1. methylated amorphous SiO2 with 2.8 Si-CH3/nm² and 1.4 OH/nm² (model of SiOCH), reaction OH* + nPrCOOH → C4H7O2* + H2O (nPrCOOH = butanoic acid), 1.45 nm² periodic slab model: HSE06-D3(BJ)//r2SCAN+rVV10 (remark: r2SCAN+rVV10 missed its lab check on barriers; one patch of a glass that a learned potential made; the slab may have a lower form) activation barrier from the adsorbed state 0.87 eV, apparent activation energy relative to the separated reactants -0.13 eV
2. Si(111):H with one H per top Si, etch step (*Si)SiCl3 → *SiCl + SiCl2(g) (SiCl2 leaving; once the site has reacted with 2 HCl), in-plane supercell area: 1.15 nm2: HSE06-D3(BJ)//r2SCAN+rVV10 (remark: r2SCAN+rVV10 missed its lab check on barriers) activation energy 1.86 eV, barrier for the reverse step, starting from the adsorbed products 0.41 eV, overall barrier height with desorption, max(E_j − E_i) for state j after state i 1.95 eV